First-principles data

formula, symmetry, case, functional, remark, result
HoNi2Ge2, I4/mmm, compare: elements, DFT-PBEsol, 4f levels left out, volume V from the PBE functional revised for solids (PBEsol) 15.46 Å³/atom; PBEsol formation energy -0.745 eV/atom
CsLuOF2, P4/mmm, -, r2SCAN+rVV10, -, net magnetic moment μ 0.00 μ_B/atom
Ta4C3Sb2, P-3m1, -, r2SCAN+rVV10, -, ΔHf -0.51 eV/atom
LuIr2Be3, P6/mmm, -, DFT (r2SCAN), -, K0 163 GPa
potassium titanium fluoride KTi2F6, P4/nmm, -, DFT (r2SCAN), -, ρ 3.08 g/cm^3; energy relative to the most stable decomposition products 30 meV/atom; atomization energy per atom 5.13 eV/atom
NbNiB, Cmcm, (111) surface, RPBE, -, DFT-RPBE adsorption energy E_ads of O -1.59 eV
Co2IO6, P312, compare: mixture, LDA against the same mixture, -, energy above the competing phase assemblage in the local-density approximation 148 meV/atom
La-Ag-Au compound LaAgAu, Cmcm, -, DFT (r2SCAN), -, theoretical energy band gap 0.00 eV
tripotassium vanadate (K3VO4), P21/m, -, G0W0 with the Bethe-Salpeter equation (from r2SCAN), -, theoretical optical band gap (G0W0-BSE) 3.93 eV; energy of the lowest-lying direct excitonic state at the G₀W₀+BSE level 3.98 eV; theoretical electron–hole binding energy counted in the optical gap E_opt 2.88 eV
cesium sodium copper sulfide CsNaCuS3, C2, -, DFT (r2SCAN), -, cell volume per atom 30.9 Å³/atom
barium bismuth manganese fluoride Ba3BiMnF5, R-3m, -, r2SCAN+U, -, net magnetic moment μ 0.00 μ_B/atom
YCrSbO6, C2, -, r2SCAN+U, -, ΔHf -2.47 eV/atom
MnCrO4, I-4, -, r2SCAN+U, -, ΔHf -1.79 eV/atom
rubidium copper hafnium telluride RbCuHfTe3, Cmcm, -, DFT (r2SCAN), -, ΔHf -0.91 eV/atom
GaI, Cmcm, -, hybrid DFT (HSE06), -, theoretical minimum vertical gap between the valence and conduction bands 2.09 eV
Nb4I13Br3, P1, -, hybrid DFT (HSE06), -, theoretical minimum vertical gap between the valence and conduction bands 1.25 eV